First-principles data

| compound | symmetry | theory | net spin moment [μB per atom] |
|---|---|---|---|
| Be8HfPt2 | R3m, No. 160 | DFT (PBEsol) | 0.0 |
| CdTe2 | R-3m, No. 166 | r2SCAN+rVV10 | 0.0 |
| As4Ge2H4P2Zn3 | I-42d, No. 122 | r2SCANh | 0.0 |
| Cs2O4TiZn | P2_1, No. 4 | DFT (r2SCAN) | 0.0 |
| MgSb2Se2S2 | Pnma | DFT (r2SCAN) | 0.0 |
| RuW | P4/mmm, No. 123 | DFT (r2SCAN) | 0.0 |
| As3GaO12SnTl2 | P2_13, No. 198 | DFT (r2SCAN) | 0.0 |
| In3Li3Ni4SnZr4 | R3m, No. 160 | hybrid DFT (HSE06) | 0.0 |